According to PET-OMAD-S (machine-learned potential), Ca2VIr3 [P63/mmc, #194] has a V/N of 17.2 Å³/atom.